Calculated properties

## P213 OsSi(110) on F-43m GaP(110)
r2SCAN+rVV10 results
work of separation: 1.99 J m-2
shortest nearest-neighbor distance across the interface: 2.10 Å
interfacial dipole energy: 0.787 eV

## Ag(100) (Fm-3m)/LaCuO2(01-12) (R-3m)
r2SCAN+rVV10 results
remark: this method failed a lab check: work of separation
work of separation: 0.910 J m-2

## LiTl(111) (Pm-3m)/WSi2(101) (I4/mmm)
r2SCAN+rVV10 results
work of separation: 1.86 J m-2
shortest nearest-neighbor distance across the interface: 2.51 Å
V_CPD: -2.01 eV

## Mg(0001) (P63/mmc)/TlErS2(0001) (R-3m)
r2SCAN+rVV10 results
remark: this method failed a lab check: work of separation
work of separation: 0.229 J m-2

## film of Y2BiO2(001) (I4/mmm) on Ce2N2Se(01-11) (P-3m1)
r2SCAN+rVV10 with HSE06 band edges results
remark: this method failed a lab check: a barrier's change between two metals on one substrate
φBn: 0.530 eV
φBp: 1.34 eV

## film of ScAs(100) (Fm-3m) on BaO2(001) (I4/mmm), fit 2
r2SCAN+rVV10 with HSE06 band edges results
remark: this method failed a lab check: a barrier's change between two metals on one substrate
φBn: 2.84 eV
φBp: 1.02 eV

## LaOCl on ZrNBr
r2SCAN+rVV10 with HSE06 band edges results
remark: this method failed a lab check: barrier for holes
VBO (bottom layer − the top layer): 1.05 eV

## Fm-3m Th(111) on P63mc AlN(0001)A
r2SCAN+rVV10 results
shortest nearest-neighbor distance across the interface: 2.37 Å
interfacial dipole energy: 0.804 eV

## Y2Ga7 in C2/m
r²SCAN results
density: 6.04 g/cm^3
energy relative to competing phases: 99 meV per atom
cohesive energy of the solid: 3.55 eV/atom
density of states at the Fermi energy: 0.47 per eV per atom

## TiN(100) (Fm-3m)/InN(11-20) (P63mc)
r2SCAN+rVV10 results
remark: this method failed a lab check: work of separation
work of separation: 2.12 J m-2

## P63/mmc Tc(10-11) on Fm-3m Cu(110), fit 2
r2SCAN+rVV10 results
work of separation: 3.80 J m-2
shortest nearest-neighbor distance across the interface: 2.41 Å
V_CPD: 0.324 eV

## CdS(110) (F-43m) on a Lu2Ti2O7(110) (Fd-3m) substrate
r2SCAN+rVV10 with HSE06 band edges results
VBO (film − the substrate): 1.21 eV
CBO (film − the substrate): -0.955 eV